Calculated properties

At the PBEsol level, the V-Pd-Zn compound V<sub>2</sub>PdZn (No. 123) shows a volume of 13.3 Å³/atom.
At the r2SCAN level, aluminum iridium oxide (AlIrO<sub>3</sub>) (No. 7) shows a volume of 9.8 Å³/atom.
According to r2SCAN, SrCaSn4 (P-3m1) has a volume of 31.8 Å³/atom.
According to r2SCAN+rVV10, copper chromium selenide (Cu<sub>4</sub>CrSe<sub>5</sub>) (No. 164) has a volume of 19.3 Å³/atom.